Computed values

- YAG (Y3Al5O12) (space group Ia-3d), interstitial Mo: DFT-r2SCAN minimum Mo–O interatomic distance in charge state 0 2.16 Å
- normal spinel magnesium aluminate, Mo_Mg: DFT-r2SCAN minimum Mo–O interatomic distance in charge state 0 2.04 Å, Mo displacement from the ideal lattice site, charge state 0 0.22 Å, minimum Mo–O interatomic distance in charge state -1 2.08 Å, Mo displacement from the ideal lattice site, charge state -1 0.22 Å, minimum Mo–O interatomic distance in charge state -2 1.99 Å, Mo displacement from the ideal lattice site, charge state -2 0.48 Å
- rhombohedral PZT 50/50 (Pb2ZrTiO6) (space group No. 160), Mo_Ti: DFT-HSE06 minimum Mo–O interatomic distance in charge state +2 1.81 Å, Mo displacement from the ideal lattice site, charge state +2 0.03 Å, minimum Mo–O interatomic distance in charge state +1 1.78 Å, Mo displacement from the ideal lattice site, charge state +1 0.06 Å, minimum Mo–O interatomic distance in charge state 0 1.95 Å, Mo displacement from the ideal lattice site, charge state 0 0.09 Å
- tausonite (strontium titanate), Mo_Sr: DFT-r2SCAN minimum Mo–O interatomic distance in charge state +4 1.69 Å, Mo displacement from the ideal lattice site, charge state +4 0.72 Å, minimum Mo–O interatomic distance in charge state +3 1.71 Å, Mo displacement from the ideal lattice site, charge state +3 0.66 Å, minimum Mo–O interatomic distance in charge state +2 1.98 Å, Mo displacement from the ideal lattice site, charge state +2 0.91 Å
- ferroelectric lithium niobate (space group No. 161), Mo_Li: DD-RSH-CAM minimum Mo–O interatomic distance in charge state -1 2.12 Å, Mo displacement from the ideal lattice site, charge state -1 0.43 Å
- wurtzite zinc oxide, Mo_i: DFT-HSE06 (remark: this charge state isn't settled) minimum Mo–O interatomic distance in charge state +3 2.06 Å
- tetragonal barium titanate, Mo_Ti: DFT-r2SCAN (remark: the perfect host is probably unstable at 0 K) minimum Mo–O interatomic distance in charge state +1 1.88 Å, Mo displacement from the ideal lattice site, charge state +1 0.07 Å, minimum Mo–O interatomic distance in charge state -1 2.06 Å, Mo displacement from the ideal lattice site, charge state -1 0.12 Å
- α-gallium oxide (space group No. 167), Mo_Ga: DFT-r2SCAN (remark: this charge state isn't settled) minimum Mo–O interatomic distance in charge state +3 1.82 Å, Mo displacement from the ideal lattice site, charge state +3 0.04 Å, minimum Mo–O interatomic distance in charge state +2 1.82 Å, Mo displacement from the ideal lattice site, charge state +2 0.06 Å, minimum Mo–O interatomic distance in charge state +1 1.97 Å, Mo displacement from the ideal lattice site, charge state +1 0.05 Å
- ZrO2 (space group P42/nmc), Mo on Zr's site: DD-RSH-CAM minimum Mo–O interatomic distance in charge state +2 1.78 Å, Mo displacement from the ideal lattice site, charge state +2 0.00 Å, minimum Mo–O interatomic distance in charge state +1 1.86 Å, Mo displacement from the ideal lattice site, charge state +1 0.00 Å, minimum Mo–O interatomic distance in charge state 0 1.99 Å, Mo displacement from the ideal lattice site, charge state 0 0.01 Å
- rutile titanium dioxide, Mo_i: DD-RSH-CAM (remark: this charge state isn't settled) minimum Mo–O interatomic distance in charge state +6 1.75 Å, minimum Mo–O interatomic distance in charge state +3 1.98 Å, minimum Mo–O interatomic distance in charge state +2 2.00 Å, minimum Mo–O interatomic distance in charge state +1 2.04 Å, minimum Mo–O interatomic distance in charge state 0 2.00 Å
- orthorhombic disilicon dinitride oxide (Si2ON2) (space group No. 36), Mo_Si: DFT-HSE06 minimum Mo–O interatomic distance in charge state +2 1.78 Å, Mo displacement from the ideal lattice site, charge state +2 0.05 Å, minimum Mo–O interatomic distance in charge state +1 1.81 Å, Mo displacement from the ideal lattice site, charge state +1 0.12 Å, minimum Mo–O interatomic distance in charge state 0 1.84 Å, Mo displacement from the ideal lattice site, charge state 0 0.23 Å